According to r2SCAN+rVV10, the etch step Cl2(g) → Cl (on a further Si) + Cl (on a further Si), with the surface's Ge-Si and Ge-Si parted (the first reaction of Cl2 near the Ge-Ge back bond of (*Ge)2(*SiH)GeH) on Si0.5Ge0.5(100)-2×1 capped with one H per dimer atom (1.22 nm² slab cell) (remark: one random arrangement of the alloy) has a Cl-Cl distance at the transition state, a bond that the reaction breaks of 2.78 angstrom and an ω_imag at the TS, lower bound on its absolute value of 56 cm^-1.